{"compound": "P diffusion along the Σ3 (111)[1-10] symmetric tilt grain boundary in fcc Rh", "method": "r2SCAN", "remark": "this method missed its lab check", "activation energy for diffusion along [1-10] (including any defect formation energy) [eV]": 1.81, "activation energy for diffusion along [11-2] (including any defect formation energy) [eV]": 1.81, "minimum activation energy over directions, referenced to bulk diffusion [eV]": -0.26, "activation enthalpy of s·δ·Dgb relative to volume diffusion, lowest-energy direction [eV]": -0.33}
{"compound": "niobium volume diffusion in crystalline fcc iridium", "method": "PBEsol", "remark": "the same calculation in r2SCAN missed its lab check", "activation energy of diffusion, Ea, with any defect formation energy included [eV]": 4.72}